DFT results

| compound | system | theory | remark | result |
|---|---|---|---|---|
| non-crystalline SiO$_2$ with 4.1 surface OH groups per square nanometer | reaction O-H* + Ru(tmm)(CO)3 → O-Ru(CO)3(tmm·H)* (Ru(tmm)(CO)3 = tricarbonyl(trimethylenemethane)ruthenium) at a full inhibitor layer of tris(dimethylamino)(methyl)silane (bound by SiMe(NMe2)3 + H* → SiC5H15N2* + C2H7N; 1.4 per nm²), less one molecule per cell,, 10 Pa gas pressure, 1.45 nm² cell | transition-state theory on HSE06-D3(BJ)//r2SCAN+rVV10 | not checked against measurements; one patch of a glass that a learned potential made; the slab has a lower form; with estimated vibrations | Arrhenius E$_a$ of the reaction from the adsorbed state at 250 °C 1.05 eV; log10(k/s⁻¹) from the adsorbed state at 250 °C 2.2; base-10 logarithm of the reverse rate coefficient in s⁻¹ at 250 °C -0.2; base-10 logarithm of the per-site forward rate in s⁻¹ at 250 °C, assuming no reverse reaction -4.1 |
| a-Si$_3$N$_4$ with 4.3 NH$_2$/nm² and 4.3 NH/nm² | reaction N-H* + Hf(OiPr)4 → N-Hf(OiPr)3* + iPrOH (Hf(OiPr)4 = tetraisopropoxohafnium) at a full inhibitor layer of acetylacetone (enol) (bound by Hacac + NH2* → C5H7O2* + NH3; 3.4 per nm²), 10 Pa gas pressure, 1.16 nm² cell | transition-state theory on rev-vdW-DF2//r2SCAN+rVV10 | not checked against measurements; crowded by its periodic images; from a constrained structure, not a true saddle; its edge-sharing tetrahedra may be unusually reactive; one patch of a glass that a learned potential made; the slab has a lower form; with estimated vibrations | Arrhenius E$_a$ of the reaction from the adsorbed state at 250 °C 5.66 eV; log10(k/s⁻¹) from the adsorbed state at 250 °C -41.5 |